First-principles data

* α-cristobalite SiO2(101) with 4.9 single silanols per nm², reaction O-Mo(NMe2)3* → O-MoH(NMe2)2* + MeN=CH2 (β-hydride elimination; following O-H* + Mo(NMe2)4 → O-Mo(NMe2)3* + HNMe2; the grafted Mo is bonded to one O of the surface), 1.63 nm² cell: transition-state theory on r2SCAN+rVV10 (remark: not checked against measurements; the products lie above the transition state) log10 of the rate constant of crossing the barrier in s⁻¹ (100 °C) 2.9, log10 of the rate constant of crossing the barrier in s⁻¹ (200 °C) 4.9, log10 of the rate constant of crossing the barrier in s⁻¹ (300 °C) 6.2, log10 of the rate constant of crossing the barrier in s⁻¹ (400 °C) 7.2
* H-terminated Si(001)-(2×1) except at the reaction site, reaction SiH2CH3* → SiH* + CH4(g) (elimination from an adsorbed fragment; the group's CH3 leaves with one of its own H atoms) at the two atoms of one dimer (Ge-SiH2CH3 and Ge-H), cell cross-section 2.36 nm² parallel to the surface: transition-state theory on ωB97M-V//r2SCAN+rVV10 with a CCSD(T) cluster correction (remark: not checked against measurements) log10 of the rate constant of crossing the barrier in s⁻¹ (400 °C) -8.4, log10 of the rate constant of crossing the barrier in s⁻¹ (600 °C) -3.4, log10 of the rate constant of crossing the barrier in s⁻¹ (800 °C) -0.3, log10 of the rate constant of crossing the barrier in s⁻¹ (1000 °C) 1.8